First-principles data

Q: What does DFT-r2SCAN give for the point defect Hf_Pb (site 1 of 2) in Pb3O4 (space group Pbam) (1 in 12)?
A: The lattice parameter a is 6.958 Å, the b lattice parameter is 9.923 Å, the unit cell dimension c is 3.420 Å, the average bond length at the dopant site (6 nearest neighbors) is 2.119 Å and the lattice volume change on a per-atom basis is -1.043 %.